Within rev-vdW-DF2, Ta2Nb2BC (P-3m1) (remark: doubtful: it includes the strain energy of another functional's geometry) is found to have a ΔEf of -0.46 eV atom⁻¹.

Within HSE, Ta_W in a sheet of WCu2P2Cl2 (substitution level 1/4) (remark: doubtful) is found to have an E_vac − E_VBM of 5.00 eV.

Within GGA-PBEsol, Sn4Pb6SeS3Te6 (C2) is found to have a ΔEf of -0.38 eV atom⁻¹.

Within DFT-LDA, TaFe intermetallic (Pm-3m) is found to have a bulk modulus K of 265 GPa.

Sn_Bi (site 1 of 3) in a sheet of Bi3SbSe3Te3 (substitution level 1/6) was studied in GGA-PBEsol (remark: doubtful: the moment doesn't fit the electron count, so bands are partly filled on this k-mesh), where its total magnetization of the cell equals 0.751 Bohr magnetons and its highest spin moment of any atom equals 0.095 Bohr magnetons.

Within GGA-PBE, hafnium zirconium titanium nitride (Hf2ZrTi2N5) (R-3m) (remark: doubtful: it includes the strain energy of another functional's geometry) is found to have a ΔEf of -1.70 eV atom⁻¹.

C substituting for N (site 3 of 4) in Ti2NbN3 (Pmmm) (16.7% C) was studied in r²SCAN, where its unit-cell parameter a equals 3.053 Å, its unit-cell edge length b equals 4.315 Å, its cell length c equals 9.162 Å, its average bond length at the dopant site (6 nearest neighbors) equals 2.138 Å and its relative variation of the volume per atom equals 0.968 %.

AlGa2B2P5(11-20) (R3m) (3.6-Å-thick slab) was studied in GGA-PBE, where its E_vac − E_CBM equals 4.07 eV.

Within GGA-PBEsol, a neutral O interstitial in A-type Y2O3 (P-3m1) (30-atom cell, O-rich) is found to have an E_form of 0.42 eV.

Within GGA-PBE, Pb2SSe(11-20) (R-3m) (4.3-Å-thick slab) is found to have an E_vac − E_VBM of 4.81 eV.

A 2D sheet of CdI2-type FeBr2 (1L) was studied in DFT-LDA, where its average DOS within approximately ±0.2 eV of the Fermi level equals 1.249 states/eV per atom, its spin polarization near the Fermi level equals -100 % and its highest spin moment of any atom equals 3.331 Bohr magnetons.

Within HSE, Au2SnS3 (Cc) is found to have a calculated largest gap near EF of 2.175 eV and a calculated occupied-unoccupied gap of 2.175 eV.